Formula  Space group  Theory  Remark  Bulk modulus B [GPa]
Lu$_6$IrO$_{12}$  R$\bar{3}$  GGA-PBEsol  -  161
AlS  Fm-3m  vdW-DF-cx  -  72
CaAuInGa  Cmc2$_1$  PET-OMat-S (machine-learned potential)  -  56
WCo$_2$Al  P4/mmm  MACE-MPA-0 (machine-learned potential)  -  260
W4CoCuAl10  P4/mmm  GGA-PBEsol  -  166
SrCuMnTe$_3$  P2$_1$/m  MACE-MPA-0 (machine-learned potential)  -  35
Fr$_3$Cu$_3$Sb$_2$  R$\bar{3}$m  GGA-PBEsol  -  19
Sc$_6$PAs$_5$  C2/m  GGA-PBEsol  -  95
Y$_3$Au$_3$Ag$_3$In$_2$Ga  Imm2  r²SCAN  -  94
ordered ZrAuAl$_{0.75}$Ga$_{0.25}$  P$\bar{4}$3m  MACE-MPA-0 (machine-learned potential)  -  106
BaSrTaNbO6  F-43m  GGA-PBEsol  -  188
Sc$_3$SnO  P4/mbm  GGA-PBEsol  -  105
ordered Mg$_{0.2}$Cd$_{0.4}$Zn$_{0.4}$S  Imm2  GGA-PBEsol  -  67
normal spinel magnesium orthostannate  -  rigid-ion Morse (force field)  -  148
Ga2Te2S3  C2/m  rev-vdW-DF2  -  22
TaCo$_2$B$_4$  Immm  PET-OMat-S (machine-learned potential)  -  293
ScSbSe3  P21/m  PET-OMAD-S+D3(BJ) (machine-learned potential)  -  36
Nb$_4$PdPt$_3$Ge$_4$  Pm  r²SCAN  -  201
MgScNiCu  F$\bar{4}$3m  PET-OMat-S (machine-learned potential)  -  90
Ti2Ru3Ni2Al3  C2/m  GGA-PBEsol  -  205
MgPbS$_2$  R$\bar{3}$m  PET-OMat-S (machine-learned potential)  -  62
ScSe$_5$  Cmcm  rVV10  -  28
Sr$_2$Ni$_2$As$_2$N  C2/m  GGA-PBEsol  -  68
TlAsTe$_2$  R$\bar{3}$m  r²SCAN  -  37
ZrTa$_2$SiC$_4$  P3m1  PET-OMat-S (machine-learned potential)  -  176
CoPtNi$_3$  I4mm  GGA-PBEsol  -  240
Mn$_2$Ta$_2$O$_7$  C2/m  MACE-MPA-0 (machine-learned potential)  not the ground state  102
PbCdSn$_2$S$_4$  Pm  rVV10  -  36
Zn2In2O5  R3m  GGA-PBEsol  -  147
Ir$_4$Ru$_5$  I4/mmm  PET-OMat-S (machine-learned potential)  -  317
VGaO$_2$  R$\bar{3}$m  PET-MAD-S 1.6 (machine-learned potential)  -  180
RbScPo$_2$  R$\bar{3}$m  HSE  -  28